Simulation summary

Within r2SCAN, ordered In₀.₅Al₀.₅Sb₀.₅As₀.₅ [Pmm2] is found to have a computed band gap of 0.56 eV.
Se₈Ta₃V [P3m1] was studied in HSE06, where its computed band gap equals 0.00 eV.